* amorphous In-Ga-Zn oxide (In:Ga:Zn = 3:1:2), O atom (bonded to 2 Ga and 1 Zn; 3.80 Å from the defect) at interstitial H (charge +1; as a hydroxyl; nearest metals In at 2.6 Å, In at 2.7 Å, Ga at 2.9 Å, In at 3.0 Å and Ga at 3.1 Å): HSE06 on r2SCAN geometries (remark: such values missed their lab check; a learned potential made the glass) electric quadrupole coupling constant C_Q of the O-17 nucleus -5.24 MHz
* amorphous In-Ga-Zn-O (In:Ga:Zn = 1:1:2), O atom (bonded to 1 In, 1 Ga and 2 Zn at 1.91 to 2.12 Å), quenched sample no. 3, free of defects: HSE06 on r2SCAN geometries (remark: such values missed their lab check; a learned potential made the glass) electric quadrupole coupling constant C_Q of the O-17 nucleus 2.33 MHz
* InGaZnO4 (amorphous), O atom (bonded to 1 Ga and 2 Zn at 1.86 to 2.06 Å), quenched sample no. 4, free of defects: DFT-r2SCAN (remark: such values missed their lab check; a learned potential made the glass) electric quadrupole coupling constant C_Q of the O-17 nucleus 3.31 MHz, EFG tensor asymmetry 0.88
* Ga2O3 (amorphous), O atom (bonded to 4 Ga; 3.40 Å from the defect) at interstitial H (charge +1; as a hydroxyl; nearest metals Ga at 2.3 Å, Ga at 2.6 Å, Ga at 2.7 Å, Ga at 2.8 Å and Ga at 2.9 Å): DFT-r2SCAN (remark: such values missed their lab check; a learned potential made the glass; includes a lasting rearrangement of the glass) electric quadrupole coupling constant C_Q of the O-17 nucleus 2.09 MHz, EFG tensor asymmetry 0.41
* amorphous In-Ga-Zn-O (In:Ga:Zn = 2:1:2), O atom (bonded to 3 In and 1 Zn; 3.97 Å from the defect) at interstitial H (charge +1; as a hydroxyl; nearest metals Zn at 2.4 Å, Zn at 2.5 Å, In at 2.8 Å, Ga at 3.0 Å and In at 3.1 Å): HSE06 on r2SCAN geometries (remark: such values missed their lab check; a learned potential made the glass) electric quadrupole coupling constant C_Q of the O-17 nucleus -1.60 MHz
* amorphous In-Ga-Zn oxide (In:Ga:Zn = 1:3:6), O atom (bonded to 1 In, 1 Ga and 1 Zn at 1.85 to 2.09 Å), defect-free, quenched sample 1: HSE06 on r2SCAN geometries (remark: such values missed their lab check; a learned potential made the glass) electric quadrupole coupling constant C_Q of the O-17 nucleus 4.31 MHz
* amorphous In-Ga-Zn-O (In:Ga:Zn = 4:2:3), O atom (bonded to 2 Ga and 2 Zn at 1.91 to 2.04 Å), quenched sample no. 5, free of defects: LAK on r2SCAN geometries (remark: such values missed their lab check; a learned potential made the glass) electric quadrupole coupling constant C_Q of the O-17 nucleus -2.19 MHz
* amorphous In-Ga-Zn-O (In:Ga:Zn = 2:1:1), O atom (bonded to 3 In and 1 Zn at 2.04 to 2.25 Å), quenched sample no. 3, free of defects: LAK on r2SCAN geometries (remark: such values missed their lab check; a learned potential made the glass) electric quadrupole coupling constant C_Q of the O-17 nucleus -3.77 MHz
* amorphous indium zinc oxide with an atomic In:Zn ratio of 1:1, O atom (bonded to 3 In and 1 Zn; to 2 In and 2 Zn without the defect; 2.68 Å from the defect) at an O vacancy holding one H (charge -1; as H on metal; the missing O was bonded to 2 In and 1 Zn; nearest metals In at 1.6 Å, In at 1.8 Å, Zn at 2.3 Å, In at 3.2 Å and In at 3.3 Å): HSE06 on r2SCAN geometries (remark: such values missed their lab check; a learned potential made the glass; the structure isn't a minimum in HSE06; it may ionize in a larger cell; metals trap two of the electrons, and in HSE06 such forms are almost never as stable as charge +1) electric quadrupole coupling constant C_Q of the O-17 nucleus 2.56 MHz
* amorphous In-Ga-Zn-O (In:Ga:Zn = 4:1:1), O atom (bonded to 2 In, 1 Ga and 1 Zn at 1.92 to 2.28 Å), quenched sample no. 2, free of defects: LAK on r2SCAN geometries (remark: such values missed their lab check; a learned potential made the glass) electric quadrupole coupling constant C_Q of the O-17 nucleus 2.61 MHz
* amorphous In-Ga-Zn-O (In:Ga:Zn = 1:3:2), O atom (bonded to 2 Ga and 1 Zn at 1.83 to 2.06 Å), quenched sample no. 3, free of defects: LAK on r2SCAN geometries (remark: such values missed their lab check; a learned potential made the glass) electric quadrupole coupling constant C_Q of the O-17 nucleus 3.88 MHz
* amorphous indium gallium oxide with an atomic In:Ga ratio of 1:1, O atom (bonded to 3 In and 1 Ga at 1.88 to 2.33 Å), quenched sample no. 1, free of defects: DFT-r2SCAN (remark: such values missed their lab check; a learned potential made the glass) electric quadrupole coupling constant C_Q of the O-17 nucleus -2.33 MHz, EFG tensor asymmetry 0.85
* amorphous gallium zinc oxide with an atomic Ga:Zn ratio of 1:2, O atom (bonded to 1 Ga and 3 Zn; 3.86 Å from the defect) at interstitial H (charge +1; as a hydroxyl; nearest metals Zn at 2.3 Å, Ga at 2.4 Å, Ga at 2.8 Å, Zn at 3.0 Å and Zn at 3.1 Å): HSE06 on r2SCAN geometries (remark: such values missed their lab check; a learned potential made the glass; includes a lasting rearrangement of the glass) electric quadrupole coupling constant C_Q of the O-17 nucleus -1.94 MHz
* amorphous indium gallium oxide with an atomic In:Ga ratio of 2:1, O atom (bonded to 2 In and 1 Ga at 1.83 to 2.20 Å), quenched sample no. 1, free of defects: HSE06 on r2SCAN geometries (remark: such values missed their lab check; a learned potential made the glass) electric quadrupole coupling constant C_Q of the O-17 nucleus 5.59 MHz
* amorphous In-Ga-Zn-O (In:Ga:Zn = 1:2:1), O atom (bonded to 2 In, 1 Ga and 1 Zn at 1.84 to 2.47 Å), quenched sample no. 3, free of defects: HSE06 on r2SCAN geometries (remark: such values missed their lab check; a learned potential made the glass; the sign means little, as η is near 1) electric quadrupole coupling constant C_Q of the O-17 nucleus -3.02 MHz
* amorphous In-Ga-Zn-O (In:Ga:Zn = 5:1:3), O atom (bonded to 3 In and 1 Zn; 2.58 Å from the defect) at interstitial H (charge -1; as a hydroxyl; nearest metals Zn at 2.4 Å, Zn at 2.5 Å, In at 2.5 Å, In at 2.9 Å and In at 3.3 Å): DFT-r2SCAN (remark: such values missed their lab check; a learned potential made the glass; it may ionize in a larger cell; metals trap two of the electrons, and in HSE06 such forms are almost never as stable as charge +1; includes a lasting rearrangement of the glass) electric quadrupole coupling constant C_Q of the O-17 nucleus -1.50 MHz, EFG tensor asymmetry 0.28
* amorphous In-Ga-Zn-O (In:Ga:Zn = 2:2:1), O atom (bonded to 1 In and 2 Ga; 2.82 Å from the defect) at interstitial H (charge -1; as H on metal; nearest metals Ga at 1.6 Å, Ga at 2.4 Å, Zn at 2.5 Å, Zn at 3.0 Å and In at 3.5 Å): LAK on r2SCAN geometries (remark: such values missed their lab check; a learned potential made the glass; usually not the lowest form at this charge; includes a lasting rearrangement of the glass) electric quadrupole coupling constant C_Q of the O-17 nucleus 5.20 MHz
* amorphous In-Ga-Zn-O (In:Ga:Zn = 10:1:1), O atom (bonded to 2 In and 1 Ga; 3.81 Å from the defect) at an O vacancy holding one H (charge +1; as H on metal; the missing O was bonded to 3 In; nearest metals In at 1.9 Å, In at 2.2 Å, In at 2.8 Å, In at 3.3 Å and In at 3.6 Å): HSE06 on r2SCAN geometries (remark: such values missed their lab check; a learned potential made the glass) electric quadrupole coupling constant C_Q of the O-17 nucleus 5.13 MHz
* amorphous indium zinc oxide with an atomic In:Zn ratio of 1:3, O atom (bonded to 4 Zn at 1.90 to 2.06 Å), quenched sample no. 2, free of defects: DFT-r2SCAN (remark: such values missed their lab check; a learned potential made the glass) electric quadrupole coupling constant C_Q of the O-17 nucleus 1.49 MHz, EFG tensor asymmetry 0.81
* amorphous In-Ga-Zn-O (In:Ga:Zn = 5:1:6), O atom (bonded to 3 Zn at 1.87 to 1.93 Å), quenched sample no. 3, free of defects: r2SCAN with semicore states (remark: such values missed their lab check; a learned potential made the glass) electric quadrupole coupling constant C_Q of the O-17 nucleus -2.54 MHz
* amorphous In-Ga-Zn-O (In:Ga:Zn = 2:3:1), O atom (bonded to 2 In, 1 Ga and 1 Zn; 2.88 Å from the defect) at interstitial H (charge -1; as a hydroxyl; nearest metals Ga at 2.4 Å, In at 2.6 Å, Ga at 2.6 Å, In at 3.0 Å and Zn at 3.1 Å): LAK on r2SCAN geometries (remark: such values missed their lab check; a learned potential made the glass; metals trap two of the electrons, and in HSE06 such forms are almost never as stable as charge +1) electric quadrupole coupling constant C_Q of the O-17 nucleus 2.21 MHz